| compound | symmetry | case | theory | result | lab value |
|---|---|---|---|---|---|
| zinc-blende GaP | F-43m | Si on P's site | HSE06 | transition level above valence band (0/-1) 0.16 eV; transition level below conduction band (0/-1) 2.08 eV | GaP (F-43m): defect level above the valence band 0.203 eV (for Si, acceptor, P site, optical or Hall); GaP (zincblende, F-43m): defect level above the valence band 0.203 eV (for Si, acceptor) |
| ordered Ga0.25Al0.75N | #8 | point defect V_Al, 2a site at (0.75, 0, 0.08) | r2SCAN with HSE06 band edges | transition level above valence band (-2/-3) 3.08 eV; transition level below conduction band (-2/-3) 1.81 eV | - |